When LaAlTe2 in Pm (-3.6% uniaxial strain along [001]) is calculated with DFT (r2SCAN) (remark: without LO-TO splitting), the highest Γ-point phonon frequency is 292 cm^-1.

We ran SevenNet-0 (machine-learned potential) on Ca2NiP in Amm2, #38 (remark: without LO-TO splitting) and found that its highest Γ-point phonon frequency is 279 cm^-1.

When BeCd2Te5Zn2 in R3m, #160 is calculated with DFT (r2SCAN) (remark: without LO-TO splitting), the highest Γ-point phonon frequency is 467 cm^-1.

We ran DFT (PBEsol) on HfS in I41md (remark: without LO-TO splitting) and found that its highest Γ-point phonon frequency is 360 cm^-1.

When FH4Li5 in C2/m, #12 is calculated with hybrid DFT (HSE06) (remark: without LO-TO splitting), the highest Γ-point phonon frequency is 1094 cm^-1.

We ran rVV10 on BNaO2 in C2/c, #15 (lattice fixed to that of AgBO2) (remark: without LO-TO splitting) and found that its highest Γ-point phonon frequency is 1185 cm^-1.

When Al4NP2Sb in P-4m2, #115 is calculated with MACE-MPA-0 (machine-learned potential) (remark: without LO-TO splitting), the highest Γ-point phonon frequency is 490 cm^-1.

When HfNb2 in Cmcm, #63 (lattice fixed to that of TiNb2) is calculated with PET-MAD-S 1.6 (machine-learned potential) (remark: without LO-TO splitting), the highest Γ-point phonon frequency is 210 cm^-1.

We ran EAM (force field) on γ′-AlNi3 (+2% [001] uniaxial strain) (remark: without LO-TO splitting) and found that its highest Γ-point phonon frequency is 375 cm^-1.

We ran DFT (PBEsol) on CdHg2Se5Zn2 in R3m, #160 (remark: without LO-TO splitting) and found that its highest Γ-point phonon frequency is 221 cm^-1.

When SSe2TeZr2 in Cm, #8 (-1% [010] uniaxial strain) is calculated with rVV10 (remark: without LO-TO splitting), the highest Γ-point phonon frequency is 286 cm^-1.

We ran DFT (r2SCAN) on Cu10GeSn in C2/m, #12 (under an applied pressure of 3 GPa) (remark: without LO-TO splitting) and found that its highest Γ-point phonon frequency is 251 cm^-1.

We ran vdW-DF-cx on AuInSe2 in R3m, #160 (remark: without LO-TO splitting) and found that its highest Γ-point phonon frequency is 162 cm^-1.

We ran hybrid DFT (HSE06) on CoO6Pt3 in Cmmm, #65 (remark: not the ground state; without LO-TO splitting) and found that its highest Γ-point phonon frequency is 775 cm^-1.

When BeN2Pb in I-42d, #122 is calculated with DFT (PBEsol) (remark: without LO-TO splitting), the highest Γ-point phonon frequency is 633 cm^-1.

We ran DFT (r2SCAN) on AcLaS2Se2Tl2 in P2/m, #10 (applied [010]–[100] shear of +2.25%) (remark: without LO-TO splitting) and found that its highest Γ-point phonon frequency is 226 cm^-1.